DFT results

Task: estimate the r2SCAN+U result for CuY<sub>3</sub>O<sub>6</sub> [P-1].
Answer: mean atomic volume 13 Å³ per atom